DFT results

PET-OMat-S (machine-learned potential) run on TiTaC2 (R-3m), (11-20) surface, 6.2 Å film finished: E_surf = 3.25 J/m2
DFT (r2SCAN) run on FeHfSi(010) surface (Pnma, No. 62), 5.9 Å thick film (remark: doubtful: it includes the strain energy of another functional's geometry) finished: E_surf = 2.83 J/m2
MACE-MPA-0 (machine-learned potential) run on t-tellurium(0001) surface, 13.9 Å thick film (remark: doubtful) finished: E_surf = 0.27 J/m2
DFT (PBEsol) run on GeMoSi(110) surface (C2/m, No. 12), 12.0 Å thick film finished: E_surf = 2.14 J/m2
DFT (PBE) run on GeO4Si(010) surface (P21/c, No. 14), 6.5 Å thick film (remark: doubtful: it includes the strain energy of another functional's geometry) finished: E_surf = 0.86 J/m2
PBE+D3 run on GeO4Sn(010) surface (Cmmm, No. 65), 13.3 Å thick film finished: E_surf = 1.19 J/m2
DFT (PBEsol) run on Al6CoNiRu(11-20) surface (P3m1, No. 156), 4.0 Å thick film finished: E_surf = 1.65 J/m2
DFT (r2SCAN) run on CGeSi6(010) surface (Cm, No. 8), 9.1 Å thick film finished: E_surf = 1.33 J/m2